Calculated properties

monoclinic hafnium oxide [P2₁/c, #14], Hf-site Si neighboring Hf-site Si, charge +1, spin 1/2, about C1 symmetry, nucleus: O with 1 Si at 1.75 Å and 2 Hf at 2.27 to 2.59 Å, with the most spin
functional: HSE06
principal ¹⁷O hyperfine value (smallest in size): 25.3 MHz
principal ¹⁷O hyperfine value (middle in size): 25.6 MHz
principal ¹⁷O hyperfine value (largest in size): -226 MHz
core-polarization part of the isotropic ¹⁷O hyperfine coupling: 72.0 MHz

θ-alumina, Al-site Mg, charge +1, spin 1, on the Al site with 6 O at a mean 1.93 Å, about Cs symmetry, nucleus: O with 2 Al at 1.73 Å and 1 Mg at 1.94 Å, 2.82 Å from the atom with the most spin
functional: HSE06
principal ¹⁷O hyperfine value (smallest in size): 0.51 MHz
principal ¹⁷O hyperfine value (middle in size): -2.09 MHz
principal ¹⁷O hyperfine value (largest in size): -11.0 MHz
core-polarization part of the isotropic ¹⁷O hyperfine coupling: 3.68 MHz